1. InGaZnO₄ (amorphous, quench rate = 3 K/ps), O atom (neighbours Ga at 1.86 Å (which has 4 O), Ga at 1.99 Å (5 O), In at 2.23 Å (5 O), In at 2.28 Å (5 O); 2.23 Å from the defect) at an O vacancy holding one H (charge -1; as H on metal; the missing O was bonded to 3 In; nearest metals In at 1.6 Å, In at 2.1 Å, In at 2.2 Å, Ga at 2.9 Å and Ga at 3.5 Å): DFT (r2SCAN) (remark: not checked against measurements; a learned potential made the glass; metals trap two of the electrons, and in HSE06 such forms are almost never as stable as charge +1; without the cell's charged background, about 0.2 eV higher per unit of positive charge; with the core hole its sign may differ) initial-state O 1s binding-energy shift (relative to its element's mean in the defect-free film) 0.32 eV, initial-state O 1s binding-energy shift (relative to the same atom without the defect) 0.55 eV